Computed values

When Heusler AlVFe2 (compare: elements) is calculated with RPBE, the Eg (RPBE) is 0.00 eV.